DFT results

When monoclinic In5Pt2Nb4 (P2/m, No. 10) is calculated with r2SCAN meta-GGA, the avg. NN distance at the Nb site (12 neighbors) is 2.978 angstrom. When NbMo3 (P21/m) is calculated with r2SCAN meta-GGA, the avg. NN distance at the Nb site (12 neighbors) is 2.907 angstrom.